[B3LYP-D4/C-PCM] the first transition state in the aqueous cleavage of the Si-O bond of Si(OH)3-OAl(OH)2(H2O) (a cluster model of a silicate of Al) by F⁻, 3 further explicit waters, etchant at 1 mol/L, associative path; at this point: Si-F forms: d(Si–O) for the bond to the leaving group = 1.700 Å, imaginary frequency (absolute value) = 177 cm⁻¹, silicon–fluorine separation along the forming bond = 2.202 Å, angle between the incoming and leaving groups at the reaction center = 82 deg